Simulation summary

crystal; symmetry; system; functional; change in net magnetic moment per vacancy [Bohr magnetons]
tetragonal AgCuCdSiS4; I-4; neutral copper vacancy defect; r2SCAN; 0.00